First-principles data

Ba2TlZn7 [P-4m2, No. 115] by PET-OMat-S (machine-learned potential) => bulk modulus K 35 GPa
N2TaZr [Pmma, No. 51] by PBEsol => bulk modulus K 309 GPa
AgLa2Rh3 [R-3m, No. 166] by PBEsol => bulk modulus K 134 GPa
CaInLaSn [Amm2, No. 38] by PET-MAD-S 1.6 (machine-learned potential) => bulk modulus K 46 GPa
magnesium phosphide [C2/m, No. 12] by SevenNet-l3i5 (machine-learned potential) => bulk modulus K 63 GPa
Li3SSbSe3 [R3m, No. 160] by PBEsol => bulk modulus K 8 GPa
Cd3PCl3 [Pm], on the lattice of Cd3AsCl3 by PBEsol => bulk modulus K 17 GPa
Mn5Co [Amm2] by MEAM (force field) => bulk modulus K 148 GPa
AgAuFe4Y6 [I4/mmm, No. 139] by PBEsol => bulk modulus K 73 GPa
HgS6Se2Zn7 [P3m1, No. 156] by PET-OMat-S (machine-learned potential) => bulk modulus K 62 GPa
Ac2H4Se [R-3m, No. 166] by HSE06 => bulk modulus K 66 GPa
HfO6TaZr [I4mm, No. 107] by MACE-MPA-0 (machine-learned potential) => bulk modulus K 265 GPa
Nb2Ru6Ta3Ti [P4mm, No. 99] by PBEsol => bulk modulus K 251 GPa
HfNbS8Sn2 [C2/m, No. 12] by PET-OMAD-S (machine-learned potential) => bulk modulus K 36 GPa
Co2NiCuAl4 [Pmm2] by HSE06 => bulk modulus K 173 GPa
copper germanium selenide [Cm, No. 8] by PBEsol => bulk modulus K 69 GPa
AlAs3In4P2 [R3m, No. 160] by MACE-MPA-0 (machine-learned potential) => bulk modulus K 63 GPa
In3AlGa2P3Sb3 [P31m], on the lattice of In3AlGa2As3Sb3 by PBEsol => bulk modulus K 45 GPa
Hf2MnS4 [C2/m, No. 12] by SevenNet-l3i5 (machine-learned potential) => bulk modulus K 83 GPa
BaBrHO [P63mc, No. 186], at the lattice parameters of SrHOBr by MACE-MPA-0 (machine-learned potential) => bulk modulus K 52 GPa
MoCo7 [P-6m2] by SevenNet-l3i5 (machine-learned potential) => bulk modulus K 194 GPa
P2SiZr6 [P-62m, No. 189] by r2SCAN => bulk modulus K 140 GPa
BiLaRb2Se4 [P2/m, No. 10], at a pressure of 1 GPa by PET-OMat-S (machine-learned potential) => bulk modulus K 35 GPa
Cd2FeRh4Zn [P4/mmm, No. 123] by MACE-MPA-0 (machine-learned potential) (remark: not the ground state) => bulk modulus K 151 GPa